DFT results

* TiF2Br2 (Cmmm): PBE+D3(BJ) cell parameter a 3.910 Å, b 16.02 Å, cell length c 3.905 Å, density 3.336 g/cc, average nearest-neighbor distance 2.134 Å, shortest Br nearest-neighbour distance 2.405 Å
* TiMoN (I-4m2, no. 119), (001) in-plane biaxial strain of -0.8%: DFT-r2SCAN cell parameter a 4.212 Å, cell length c 8.007 Å, density 7.380 g/cc, average nearest-neighbor distance 2.103 Å, shortest Mo nearest-neighbour distance 2.102 Å, longest center-to-vertex distance in the Mo coordination polyhedron 2.108 Å
* WMo2N3 (P-3m1, no. 164): DFT-PBEsol cell parameter a 2.830 Å, cell length c 17.05 Å, density 11.73 g/cc, average nearest-neighbor distance 2.160 Å, shortest N nearest-neighbour distance 2.154 Å, longest center-to-vertex distance in the N coordination polyhedron 2.178 Å
* ScGaBi2O6 (R3): DFT-PBE cell parameter a 5.686 Å, cell length c 14.32 Å, density 7.809 g/cc, average nearest-neighbor distance 2.075 Å, shortest Sc nearest-neighbour distance 2.053 Å, longest center-to-vertex distance in the Sc coordination polyhedron 2.217 Å
* ZrTaSi2 (Pmm2, no. 25), at 2.5 gigapascals: DFT-r2SCAN cell parameter a 4.708 Å, b 7.558 Å, cell length c 7.415 Å, density 8.266 g/cc, average nearest-neighbor distance 2.613 Å, average distance from the Zr site to the atoms in its nearest-neighbour shell 2.915 Å
* W2MoO9 (P4/mmm, no. 123): DFT-PBE cell parameter a 3.830 Å, cell length c 11.49 Å, density 5.988 g/cc, average nearest-neighbor distance 1.914 Å, shortest O nearest-neighbour distance 1.909 Å, longest center-to-vertex distance in the O coordination polyhedron 1.919 Å
* FeCoO2 (P2/m, no. 10), (100) in-plane biaxial strain of -0.75%: DFT-PBEsol cell parameter a 3.144 Å, b 2.768 Å, cell length c 4.150 Å, density 6.824 g/cc, average nearest-neighbor distance 2.075 Å, shortest Co nearest-neighbour distance 2.075 Å
* MgZn2O3 (Imm2), +1.2% uniaxial strain along [001]: DFT-PBEsol cell parameter a 3.222 Å, b 9.626 Å, cell length c 4.590 Å, density 4.737 g/cc, average nearest-neighbor distance 1.970 Å, shortest O nearest-neighbour distance 1.963 Å
* ScCu3S3 (R-3, no. 148): DFT-PBEsol cell parameter a 6.474 Å, cell length c 18.18 Å, density 5.010 g/cc, average nearest-neighbor distance 2.314 Å
* Cd4HgTe5 (I-4, no. 82): DFT-PBEsol cell parameter a 10.27 Å, cell length c 6.492 Å, density 6.252 g/cc, average nearest-neighbor distance 2.810 Å, shortest Cd nearest-neighbour distance 2.809 Å, longest center-to-vertex distance in the Cd coordination polyhedron 2.810 Å
* Fe3Co2Ni (P4/mmm, no. 123), (001) in-plane biaxial strain of -3%: DFT-PBE cell parameter a 2.780 Å, cell length c 8.919 Å, density 8.291 g/cc, average nearest-neighbor distance 2.457 Å, shortest Co nearest-neighbour distance 2.445 Å, longest center-to-vertex distance in the Co coordination polyhedron 3.005 Å
* 33R-carborundum (R3m, no. 160): DFT-PBE cell parameter a 3.095 Å, cell length c 83.52 Å, density 3.172 g/cc, average nearest-neighbor distance 1.895 Å, minimum distance from Si to any other atom 1.894 Å; vs measured: a = 3.073, c = 82.94 Å (33R, hexagonal axes); SiC (phase not stated): density 3.17 g/cm³ (293 K)